Computed values

Within r2SCAN ΔSCF on r2SCAN+rVV10 geometries, a surface O atom (bonded to 3 Hf, and to Ge of the adsorbate; 1.4 Å below the adsorbate-free surface's top heavy atom) beside reacted GeCl4 (split into Cl3Ge (on Hf and O) and Cl (on Hf)) on hydroxylated m-HfO₂(-111) slab with 2.3 singly coordinated and 2.3 bridge-bonded OH groups per nm² of surface (surface concentration Γ = 0.76 nm⁻²) (remark: its lab check passed, but had no case like this; other products may be lower) is found to have an O 1s BE (vs. E_vac of the adsorbate-free surface, one-point calibration to experiment) of 535.73 eV, a XPS chemical shift of O 1s from the substrate component of 0.52 eV, an O 1s XPS shift due to initial-state effects, measured from the substrate's own peak of 0.52 eV and a ΔBE_final(O 1s) vs. substrate peak of 0.00 eV. Within HSE06, copper at an interstitial site complexed with sulfur on the oxygen site (Cuᵢ–S_{O}) in alpha-quartz SiO₂ (0 charge state, S = 1/2, symmetry close to C1) (remark: this charge is never the stable one) is found to have a net unpaired spin on all copper atoms combined of 0.31 electrons, a net unpaired spin on all oxygen atoms combined of 0.23 electrons, a net unpaired spin on all sulfur atoms combined of 0.23 electrons and a net unpaired spin on all silicon atoms combined of 0.23 electrons. Within r2SCAN on HSE06 geometries, Mg on Al's site next to interstitial Cu in alpha-Al2O3 (R-3c) (charge +1, spin 1/2, about C1 symmetry, nucleus: Mg with 6 O at 1.91 to 2.08 Å and 1 Cu at 2.20 Å, part of the defect, 2.2 Å from the atom with the most spin) is found to have a CQ(²⁵Mg) of 0.45 MHz and an atomic spin population (Voronoi partitioning) of -0.003 electrons.